Computed values

| compound | space group | system | functional | density of states within about 0.2 eV of the Fermi level [states/eV per atom] |
|---|---|---|---|---|
| (100)-oriented Hf₂TaNbGe₂ surface | Immm | 3.8 Å film | r2SCAN+SOC | 1.328 |